DFT results

At the rev-vdW-DF2 level, cyclo[C(CH2CH3)CH2CH2CHCH] adsorbed on RuSi(110) (CsCl structure) with mixed Ru/Si termination shows a sum of net atomic Bader charges over the adsorbate of -0.24 e, a Δφ on adsorption at 0.97 nm² per adsorbate of -0.97 eV and a highest-frequency harmonic mode of the adsorbate of 3020 1/cm. At the HSE06 on r2SCAN geometries level, an O atom (bonded to 1 In and 3 Zn at 2.00 to 2.08 Å) in amorphous In-Ga-Zn oxide (In:Ga:Zn = 1:1:2) (defect-free, quenched sample 4) (remark: such values missed their lab check; a learned potential made the glass) shows an electric quadrupole coupling constant C_Q of the O-17 nucleus of -1.22 MHz. At the r2SCAN+rVV10 level, SrTiO3 (perovskite, 4 f.u. cell, 1 Hf in place of Ti) ((111) layer, 0% equibiaxial strain, P1 space group, pc axes a ≤ b ≤ c) (remark: this method missed its lab check; for one orientation of the dopants; the cell is polar, so this may be a frozen ferroelectric's response; r2SCAN+rVV10 missed a lab check of how strain shifts anatase's soft mode; omits the quantum motion that keeps real SrTiO3 non-polar) shows a polar soft-mode frequency ωSM along a of 85 1/cm, a soft-mode frequency along the b axis of 85 1/cm, a soft-mode wavenumber along c of 168 1/cm, a fraction of the a-axis ionic permittivity due to the soft mode of 0.31, a soft-mode fraction of the ionic dielectric tensor component ε_ion,bb of 0.55 and a proportion of the ionic dielectric response along c arising from the soft phonon of 0.14. At the optB88-vdW//rev-vdW-DF2 level, the loss of one H atom from adsorbed HN(CH3)2 to the Cu(111) surface, leaving N(CH3)2* and H* (remark: not checked against measurements) shows a surface reaction energy ΔE, each adsorbate in its own cell of 0.76 eV. According to RPBE//rev-vdW-DF2, Ti3Si in P42/n, tetragonal (remark: not checked against measurements) has a free energy of formation at 200 °C from harmonic phonons of -0.485 eV per atom, a free energy of formation at 300 °C from harmonic phonons of -0.483 eV per atom and a free energy of formation at 400 °C from harmonic phonons of -0.482 eV per atom. According to optB88-vdW//r2SCAN+rVV10, the reaction Mo(C6H6)2 → C12H11Mo* + H* (by C-H scission, on the surface's metal atoms) at a full inhibitor layer of bis(dimethylamino)dimethylsilane (bound by SiMe2(NMe2)2 → SiC4H12N* + C2H6N*; 1.1 per nm²), less one molecule per cell, on clean (100) surface of TiN (surface cell area 1.78 nm²) (remark: not checked against measurements; a structure isn't fully relaxed; its electronic state is in doubt) has a ΔE‡ relative to the separated reactants of 0.59 eV, an inhibitor-induced shift in transition-state energy (inhibited minus uninhibited surface, each at its best site) of 0.28 eV and a reaction energy from the separated reactants to the adsorbed products of -0.48 eV. According to PBEsol, Zn/La co-doped SrTiO3 perovskite (1 Zn replacing Ti and 2 La replacing Sr per 8 f.u.) (most favorable arrangement found, cell and ions relaxed, space group P1, referred to pseudo-cubic axes a ≤ b ≤ c) (remark: not checked against measurements) has a cell length a of 3.894 Å, a b of 3.902 Å, a lattice parameter c of 3.913 Å, a cell volume per formula unit of 59.45 Å³, a mean octahedron–anion–octahedron bond angle of 164.7 ° and a maximum absolute deviation of the lattice angles α, β, γ from 90° of 0.2 °. According to r2SCAN ΔSCF, C_S-F_S in 2H-molybdenum disulfide (2H polytype, at the measured lattice, charge -1, atom: F with 3 Mo at 2.23 to 2.79 Å, 1 C at 2.51 Å and 2 S at 2.87 Å, part of the defect) (remark: such values missed their lab check, which had only other elements) has a ΔEB(F 1s) relative to F_S (q = -1) of -0.27 eV, an initial-state term of ΔEB(F 1s) (reference: F on the S site, defect charge -1) of -0.25 eV and a final-state component of the F 1s CLS (vs. F_S with q = -1) of -0.02 eV. According to r2SCAN, substitutional S on the Al site at the NiAl(110)/Ru(0001) coincidence interface (most stable site, solute coverage 1 per 0.93 nm², surface-cell ratio 8:15, rotation angle 30°, Ru strain -0.2% and -2.2%) (remark: an idealized interface, with no sites tried inside the Ru) has a distance between the sulfur solute and its closest nickel neighbor of 2.22 Å, a distance between the sulfur solute and its closest ruthenium neighbor of 2.34 Å, a distance between the sulfur solute and its closest aluminum neighbor of 2.65 Å, a q_Bader of the S solute of -0.74 e and a S solute Voronoi volume of 11.8 Å³. At the r2SCAN with semicore states level, a Ga atom (bonded to 4 O at 1.83 to 1.85 Å) in amorphous Ga-Zn mixed oxide with a molar Ga-to-Zn ratio of 1:1 (defect-free quenched configuration #1) (remark: such values missed their lab check; a learned potential made the glass) shows a ⁷¹Ga C_Q of -17.8 MHz. At the ωB97M-V//r2SCAN+rVV10 with a CCSD(T) cluster correction level, the reaction PH3(g) + Cl* → PH2* + HCl(g) (exchange with a surface group; the two bonds swap partners) at a surface Si atom on Si(110)-Cl surface (1.25 nm² supercell) (remark: not checked against measurements; includes the strain of a crowded layer) shows a forward reaction barrier from the adsorbed state of 3.43 eV, a ΔETS with reactants at infinite separation as reference of 3.23 eV, a reverse activation energy from the adsorbed products of 2.97 eV and an overall activation energy, largest rise from any state to a later one, with desorption included of 3.43 eV. According to transition-state theory with Eckart tunneling on ωB97M-V//ωB97X-D3(BJ), the gas-phase reaction Hf(MeCp)2(CH3)2 + SiH3OH → Hf(OSiH3)(MeCp)2(CH3) + CH4 (second reactant: a molecular model of a lone silanol, in its smallest model; surface modeled: silica) (remark: not checked against measurements) has a base-10 logarithm of the limiting high-pressure rate constant k∞ in cm³ molecule⁻¹ s⁻¹ at 100 °C of -18.0, a base-10 logarithm of the limiting high-pressure rate constant k∞ in cm³ molecule⁻¹ s⁻¹ at 200 °C of -17.6, a base-10 logarithm of the limiting high-pressure rate constant k∞ in cm³ molecule⁻¹ s⁻¹ at 300 °C of -17.4 and a base-10 logarithm of the limiting high-pressure rate constant k∞ in cm³ molecule⁻¹ s⁻¹ at 400 °C of -17.2. At the B3LYP-D4/C-PCM with 12 explicit outer waters level, aqueous [PtCl3(OH)]²⁻ (square planar, singlet) shows a ⟨d(Pt–Cl)⟩ of 2.355 Å, a mean Pt–OH bond distance of 2.041 Å, a H-bond count with outer waters (solute as donor) of 0.00 and a number of H-bonds accepted from outer-shell waters of 6. According to harmonic transition-state theory on RPBE//rev-vdW-DF2, the loss of one H atom from adsorbed CHCHC to the Ir(211) surface, leaving CCHC* and H* has a log10 kf(200 °C) in s⁻¹ of 0.3, a log10 kf(300 °C) in s⁻¹ of 2.6, a log10 kf(400 °C) in s⁻¹ of 4.2 and a 300 °C reverse rate constant per site at unit coverages, log10(k/s⁻¹) of 5.1. According to PBE0-D3(BJ)//ωB97X-D3(BJ), the gas-phase dissociative electron attachment e⁻ + BO → B⁻ + O (remark: not checked against measurements) has a thermodynamic threshold energy at 0 K of 7.86 eV. According to r2SCAN on PBEsol geometries, a-PtSi (generated by melt quenching) (remark: a learned potential made the glass) has an approximate Pt share of the PDOS at EF of 77 % and an approximate Si share of the PDOS at EF of 23 %.